DFT results

Compound; Symmetry; System; Method; Remark; Result
aqueous reaction HfF3-OSi(OH)3 + HCl (Hf–O cleavage, Hf silicate cluster model); -; via initial addition of the incoming ligand to the metal, 1 M etchant as a preformed complex, 3 added explicit waters; PBE0-D3(BJ)/SMD//B3LYP-D4; "this method missed its lab check; the change with temperature is unreliable; the metal has fewer neighbors than in many solids, so may react far more easily than its film; the metal may hold too few waters; ωB97M-V's barriers on metals are below measured ones; forms with a further bridge, which can be much lower, were left out"; log10 of the Eyring rate constant per bond (s⁻¹) at 80 °C and 1 M preassociated etchant 7.9
Ga-substituted rutile TiO2 (8-f.u. supercell, 2 Ga_Ti, 1 oxygen vacancy); -; SnO2-clamped (110) epitaxial film, most stable arrangement identified, space group P1, ideal rutile axis convention with a ≤ b, fixed-strain monodomain values at 0 K; r²SCAN+rVV10 with PBEsol's Born charges and ε∞; "this method missed its lab check; for one orientation of the dopants; the cell is polar, so this may be a frozen ferroelectric's response; undoped rutile TiO2 comes out much too soft"; "smallest eigenvalue of the static dielectric tensor 32.9; middle eigenvalue of the static dielectric tensor 38.1; largest principal static dielectric constant 42.3"
clean (101) surface of anatase TiO2 with 3.4 O nm⁻² exchanged for Cl at a ratio of 2 Cl per O; -; 1.16 nm² surface cell; r²SCAN+rVV10; -; "valence band maximum of the slab relative to vacuum -8.40 eV; vacuum-aligned CBM energy of the slab -6.18 eV"
the aqueous cleavage of the Si-Si bond of Si(SiH3)2(OH)-SiH3 (a cluster model of silicon) by F⁻ with NH4⁺; -; 3 further explicit waters, etchant at 1 mol/L, its parts already together, associative path; ωB97M-V/SMD//B3LYP-D4; "this method missed its lab check; the change with temperature is unreliable"; "effective activation Gibbs energy at 80 °C (maximum rise above the lowest preceding minimum, reactants included) 73.5 kJ/mol; log10 of the Eyring rate constant per bond (s⁻¹) at 80 °C and 1 M preassociated etchant 2.0"
the gas-phase dissociation BBr3(NCMe) → BBr2(NCMe) + Br; -; NCMe: acetonitrile; B2GP-PLYP-D3(BJ)//ωB97X-D3(BJ); not checked against measurements; bond dissociation energy (BDE) at 0 K 2.96 eV
aqueous hydrolysis of the silicon–nitrogen bond by H2O in silicon nitride modeled as the Si(NH2)2(OH)-NH2 cluster; -; alt. to lowest path found, associative mechanism, pure H₂O, 3 additional explicit H₂O; PBE0-D3(BJ)/SMD//B3LYP-D4; "this method missed its lab check; ωB97M-V's Si-N barriers are far below those from measured etch rates"; effective activation Gibbs energy at 25 °C (maximum rise above the lowest preceding minimum, reactants included) 53.5 kJ/mol
*CH2NH2 → *CHNH2 + *H over Ru(0001); -; -; RPBE//rev-vdW-DF2; -; Ea from the adsorbed reactant 0.34 eV
chlorine-containing Σ = 5 (001) twist boundary in face-centred cubic Rh; -; substitutional solute on the Rh site, 1.38 atoms nm⁻²; r²SCAN + Landauer transport; "this method missed its lab check on pure metals' clean boundaries; may not be converged"; "RA_doped − RA_clean 0.051 fΩ m²; Sharvin-corrected specific resistance 0.449 fΩ m²; average electron reflection coefficient 51.7 %; area-normalized Landauer conductance 1.150 ×10¹⁵ S/m²"
W on S's site in free-standing monolayer WSSe (Janus 2H); -; -; dielectric-dependent range-separated hybrid r²SCAN; such values missed their lab check; "acceptor ionization energy (0/−1) 2.09 eV; (0/−1) thermodynamic transition level below the conduction band edge 0.68 eV; absolute (0/-1) transition level (vacuum level = 0) -4.03 eV"
bare c(4×4)β-reconstructed GaAs(001) surface; -; reaction As4(g) → As4* (adsorption of a growth species), 1.28 nm² surface cell; rev-vdW-DF2//r²SCAN+rVV10; not checked against measurements; adsorption energy E(surface + adsorbate) − E(surface) − E(free adsorbate) -0.55 eV
CH adsorbate layer on the Si termination of hexagonal MoSi2(10-11); -; surface cell area 1.07 nm²; rev-vdW-DF2; "at best metastable in rev-vdW-DF2; lies above a mixture of thinner and denser layers in rev-vdW-DF2"; "WF at 11.2 per nm² 3.97 eV; Δq_Bader per adsorbate (mean, negative for electron gain) at 11.2 nm⁻² -1.73 e"
cubic InPtLi2; F-43m; -; r²SCAN + spin-orbit coupling; not checked against measurements; "Fermi surface area (both spin channels included) 31.5 Å⁻²; mean Fermi velocity vF 9.64 ×10⁵ m/s; electronic density of states at the Fermi energy, N(EF) 0.344 states/(eV atom)"